First-principles data

When the reaction Si-C + H2S → Si-SH + H-C of one molecule with one Si-C bond in organosilicate glass (SiCOH) with CH2 as a quarter of its bridges (modelled as Si32C16O48H32) (lowest found in a search over such bonds) is calculated with r2SCAN+rVV10 (remark: this method missed its lab check on reaction energies; the glass is a bond-switching model), the reaction energy (from the free gas and the empty glass, negative if favourable) is -0.64 eV.

When the ligand transfer F* + Si(CH3)4 → CH3* + SiF(CH3)3, which hands CH3 to a top Ga atom (originally bonded to 3 N and 3 F) on F-covered GaN(0001) having three F atoms for each four uppermost Ga (1.40 nm² cell) is calculated with RPBE//r2SCAN+rVV10 (remark: not checked against measurements; other bonds change too; the polar slab has an unscreened field), the reaction energy (from the most strongly bound state found to the separated products) is 0.34 eV.

We ran RPBE//rev-vdW-DF2 on the dissociation step Al(N(CH$_3$)$_2$)2F(ad) → Al(N(CH$_3$)$_2$)2(ad) + F(ad) on the Al/Ru-terminated RuAl(110) slab (remark: this method puts whole depositions too far uphill) and found that its reaction energy (each species adsorbed separately) is 1.25 eV.

When the reaction Al(Me-amd)I* → Al(Me-amd)* + I* on Al/Cu-terminated η2-CuAl(001) (axes b < c < a) (Me-amd: N,N'-dimethylacetamidinate) is calculated with rev-vdW-DF2 (remark: this method puts whole depositions too far uphill), the reaction energy (each species adsorbed separately) is 0.59 eV.

When the reaction Cl(g) + H* → HCl(g) (abstraction by a radical) at a surface Si atom on H-covered Si(111) (1.15 nm² cell) is calculated with rev-vdW-DF2//r2SCAN+rVV10 (remark: not checked against measurements; other bonds change too), the reaction energy (from the separated reactants to the separated products) is -1.13 eV, the reaction energy (from the separated reactants to the adsorbed products, before desorption) is -1.37 eV and the desorption energy of the gaseous product is 0.24 eV.

We ran HSE06-D3(BJ)//r2SCAN+rVV10 on the reaction O-H* + HfCp(NMe2)3 → O-Hf(C5H5)(NMe2)2* + HNMe2 (first ligand exchange) on hydroxylated hexagonal La2O3(0001), with 10.0 OH per nm² (1.20 nm² cell) (remark: not checked against measurements) and found that its reaction energy (from the separated reactants to the separated products) is -1.98 eV, its reaction energy (from the separated reactants to the separated products, at the best site found) is -2.22 eV, its reaction energy (from the separated reactants to the adsorbed products, before desorption) is -2.13 eV and its desorption energy of the gaseous product is 0.15 eV.

We ran rev-vdW-DF2//r2SCAN+rVV10 on the reaction GeH4 → GeH3* + H* (dissociative adsorption) on bare Pt(111) (1.07 nm² cell) (remark: not checked against measurements; its electronic state is in doubt; other bonds change too) and found that its reaction energy (from the separated reactants to the product) is -2.41 eV.

When the reaction Hf(CH3O)(MeCp)2(NH)* + H* → Hf(MeCp)2(NH)* + CH3OH* on Hf/N-terminated HfN(100) is calculated with optB88-vdW//rev-vdW-DF2 (remark: this method puts whole depositions too far uphill; an adsorbate's ring lies on the surface, and has nearly left its metal), the reaction energy (each species adsorbed separately) is 1.30 eV.

When the reaction Si-O + HBr → Si-Br + H-O of one molecule with one Si-O bond in non-crystalline La$_2$Si$_2$O$_7$ (at one 1.7 Å bond picked for a low product, with the attacked Si bonded to 4 O, and the leaving O to 2 Si at an angle of 140° to the bond) is calculated with r2SCAN+rVV10 (remark: this method missed its lab check on reaction energies; a learned potential made the glass; other bonds change too; the search is unsure in glasses with a metal; the molecule splits at another bond first), the reaction energy (from the free gas and the empty glass, negative if favourable) is -0.57 eV.

When the etch step HBr(g) → Br (on 1 Al) + H (on 1 O), with the surface's O-Al and O-Al formed (HBr splitting its H-Br bond, starting over Al and O) on clean α-Al$_2$O$_3$(0001) (1.37 nm² cell) is calculated with RPBE//r2SCAN+rVV10 (remark: not checked against measurements), the reaction energy (from the separated reactants to the product) is -1.62 eV and the energy of the same dissociation (from the separated reactants to its lowest product found, which may be bonded otherwise than in the equation) is -1.79 eV.

When CH$_3$N(CH$_3$)CH$_2$CH$_2$NCH$_3$* → CH$_3$N(CH$_3$)CH$_2$CHNCH$_3$* + H* on the Al-terminated Ni$_2$Al$_3$(10-11) surface is calculated with optB88-vdW//rev-vdW-DF2 (remark: not checked against measurements), the reaction energy (each species adsorbed separately) is -0.31 eV.

We ran RPBE//rev-vdW-DF2 on the reaction Al(acac)Cl* → AlCl* + acac* on Al-terminated NiAl(100) (acac: acetylacetonate) (remark: this method puts whole depositions too far uphill) and found that its reaction energy (each species adsorbed separately) is -0.14 eV.

We ran RPBE//r2SCAN+rVV10 on the ligand transfer F* + Hacac → acac* + HF, which hands acac to a top Al atom (originally bonded to 3 N and 3 F) on AlN(0001), with three F for every four top Al atoms (1.33 nm² cell) (remark: not checked against measurements; other bonds change too; the polar slab has an unscreened field; the product has a lower form) and found that its reaction energy (from the separated reactants to the separated products) is -0.74 eV and its desorption energy of the gaseous product is 1.10 eV.

We ran RPBE//r2SCAN+rVV10 on the reaction Sn-O-H* + SiH3(NiPr2) → Sn-O-SiH3* + HNiPr2 (next cycle's ligand exchange; following O-H* + SnCl4 → O-SnCl3* + HCl and then O-SnCl3* + H2O → O-SnCl2(OH)* + HCl and then O-SnCl2(OH)* + H2O → O-SnCl(OH)2* + HCl and then O-SnCl(OH)2* + H2O → O-Sn(OH)3* + HCl; the grafted Sn is bonded to one O and one OH of the surface) on hydroxylated α-cristobalite SiO$_2$(101) (single silanols, 4.9 OH/nm²) (1.63 nm² cell) (remark: not checked against measurements; other bonds change too; the starting surface has a lower form) and found that its reaction energy (from the separated reactants to the separated products) is -0.91 eV, its reaction energy (from the separated reactants to the adsorbed products, before desorption) is -0.47 eV and its desorption energy of the gaseous product is -0.44 eV.

When the elementary step cyclo[CCHCHCHCHCH]* → cyclo[CCCHCHCHCH]* + H* on C54-type TiSi$_2$(131) with mixed Si/Ti termination (lattice setting a < b < c) is calculated with rev-vdW-DF2 (remark: not checked against measurements), the reaction energy (each species adsorbed separately) is 0.20 eV.

When on-surface decomposition of Al(N(CH$_3$)$_2$)2Cl* to Al(N(CH$_3$)$_2$)2* and Cl* on D0₂₃ ZrAl$_3$(110) with Al termination is calculated with r2SCAN+rVV10//rev-vdW-DF2 (remark: this method puts whole depositions too far uphill), the reaction energy (each species adsorbed separately) is 0.14 eV.

We ran RPBE//rev-vdW-DF2 on the transfer of one hydrogen atom from adsorbed Mo(NH$_3$)Cl$_5$ to the Mo/N-terminated β-Mo$_2$N(001) surface to leave adsorbed Mo(NH$_2$)Cl$_5$ (remark: this method puts whole depositions too far uphill) and found that its reaction energy (each species adsorbed separately) is 0.17 eV.

We ran rev-vdW-DF2 on the reaction MoCp2* → Mo(Cp)* + (Cp)* on Si-terminated Mo5Si3(110) (remark: this method puts whole depositions too far uphill) and found that its reaction energy (each species adsorbed separately) is -0.50 eV.

We ran rev-vdW-DF2 on r2SCAN+rVV10 geometries on the reaction Si-CH3 + CH3OH → Si-OCH3 + CH4 of one molecule with one Si-CH3 bond in carbon-doped oxide (SiCOH) with one CH3 for every three Si (amorphous Si$_{30}$C$_{10}$O$_{55}$H$_{30}$ model) (mean over 3 typical bonds) (remark: the same calculation in r2SCAN+rVV10 missed its lab check on reaction energies; the glass is a bond-switching model) and found that its reaction energy (from the free gas and the empty glass, with the by-product removed to the gas, negative if favourable) is -1.16 eV.

We ran optB88-vdW//rev-vdW-DF2 on the dissociation of adsorbed N$_2$H$_4$ into adsorbed NH$_2$NH and H on CH$_2$CHCH$_2$-precovered Rh(211) (2.8 CH$_2$CHCH$_2$ per nm²) (1.07 nm² cell) (remark: not checked against measurements; the layer rearranges into a higher form than its reference, and a lower one may exist) and found that its reaction energy (each species adsorbed separately) is -0.16 eV.

We ran HSE06-D3(BJ)//r2SCAN+rVV10 with a CCSD(T) cluster correction on the etch step (*Ge)GeH(OH)2 → *GeH + Ge(OH)2(g) (Ge(OH)2 leaving) on Ge(111), with one H on each top Ge atom (1.25 nm² cell) (remark: r2SCAN+rVV10 missed its lab check on desorption) and found that its reaction energy (to the separated products) is 0.91 eV and its desorption energy of the gaseous product is 0.24 eV.

When the etch step (*O)(*Si)(*SiCl)SiCl + Cl(g) → Si-Cl-Si, with the radical bridging the two atoms whose bond has parted (Cl• breaking the Si-Si dimer bond; O inserted in one of its back bonds) on Si(100)-(2×1), with one Cl on each dimer atom (1.18 nm² cell) is calculated with HSE06-D3(BJ)//r2SCAN+rVV10 (remark: not checked against measurements; the product isn't quite the equation's; without the halogen atom's spin-orbit coupling), the reaction energy (from the separated reactants to the product, at the best site found) is -1.95 eV.

When the elementary step *CH$_3$C(O)$_2$CHC(CH$_3$)O → *acac + *O over Ir(100) (acac: acetylacetonate) is calculated with rev-vdW-DF2 (remark: not checked against measurements), the reaction energy (each species adsorbed separately) is -0.33 eV.

We ran rev-vdW-DF2 on the reaction cyclo[CH2CH2CHCHCH]* → CpH* + H* on Si/Ti-terminated Ti5Si3(0001) (remark: not checked against measurements; the program warned about an electronic state) and found that its reaction energy (each species adsorbed separately) is -0.91 eV.

We ran rev-vdW-DF2 on the reaction SiH2I2* → SiHI2* + H* on Ni/Si-terminated NiSi(111) precovered with 1.9 Me-amd per nm² (1.54 nm² cell, Me-amd: N,N'-dimethylacetamidinate) (remark: not checked against measurements; a pose with a barely broken bond is lower; an adsorbed state may be short-lived; it may split as it lands; the layer rearranges into a higher form than its reference, and a lower one may exist; the search may have missed a lower arrangement of the layer) and found that its reaction energy (each species adsorbed separately) is -1.25 eV.

We ran RPBE//rev-vdW-DF2 on the CH$_3$OH* → CH$_2$OH* + H* step on the (10-15) facet of Ru precovered with 1.2 DMBD per nm² (1.69 nm² cell, dmbd: 2,3-dimethylbutadiene) (remark: not checked against measurements) and found that its reaction energy (each species adsorbed separately) is -0.36 eV.

We ran PBE0-D3(BJ) on r2SCAN+rVV10 geometries on the reaction Se-Se + HCl → Se-Cl + H-Se of one molecule with one Se-Se bond in amorphous As2Se3 (lowest found in a search over such bonds) (remark: the same calculation in r2SCAN+rVV10 missed its lab check on reaction energies; a learned potential made the glass; includes a settling of the glass itself) and found that its reaction energy (from the free gas and the empty glass, negative if favourable) is 0.19 eV.

We ran ωB97M-V//r2SCAN+rVV10 on the ligand transfer F* + SiCl4 → Cl* + SiFCl3, which hands Cl to the added Zr atom (originally bonded to 6 F; already with 2 Cl in place of as many F) on β-ZrF$_4$(100) bearing one additional ZrF$_4$ unit (1.54 nm² cell) (remark: not checked against measurements; the product has a lower form) and found that its reaction energy (from the separated reactants to the separated products) is 0.48 eV and its desorption energy of the gaseous product is 0.61 eV.

We ran r2SCAN on r2SCAN+rVV10 geometries on the reaction Si-H + NH3 → Si-NH2 + H2 of one molecule with one Si-H bond in Si-rich a-SiN:H with 13 at.% H (Si$_{52}$N$_{56}$H$_{16}$ model) (at one 1.49 Å bond picked as typical, with the attacked Si bonded to 1 H, 2 N and 1 Si, and the leaving H to 1 Si) (remark: the same calculation in r2SCAN+rVV10 missed its lab check on reaction energies; the glass is a bond-switching model) and found that its reaction energy (from the free gas and the empty glass, with the by-product removed to the gas, negative if favourable) is -0.42 eV.

We ran r2SCAN+rVV10//rev-vdW-DF2 on the reaction Si2H6* → 2 SiH3* on Ni-terminated δ-Ni2Si(100) (axes b < a < c) precovered with 13.4 Si per nm² (1.05 nm² cell) (remark: not checked against measurements; the surface itself rearranges) and found that its reaction energy (each species adsorbed separately) is -2.00 eV.

When HfBr$_4$* + SiCl$_3$* → HfBr$_3$* + SiBrCl$_3$* on the Si-terminated HfSi(210) surface, Miller indices referred to axes b < c < a is calculated with RPBE//rev-vdW-DF2 (remark: this method puts whole depositions too far uphill), the reaction energy (each species adsorbed separately) is 1.68 eV.

When the reaction O-H* + Ni(iPr-amd)2 → O-Ni(iPr-amd)* + HiPr-amd (first ligand exchange; iPr-amd = N,N'-diisopropylacetamidinato) on hydroxylated monoclinic HfO$_2$(-111) with 2.3 terminal and 2.3 bridging OH/nm² (1.31 nm² cell) is calculated with RPBE//r2SCAN+rVV10 (remark: not checked against measurements), the reaction energy (from the separated reactants to the separated products) is 0.28 eV, the reaction energy (from the separated reactants to the separated products, at the best site found) is 0.50 eV, the reaction energy (from the separated reactants to the adsorbed products, before desorption) is 1.13 eV and the desorption energy of the gaseous product is -0.85 eV.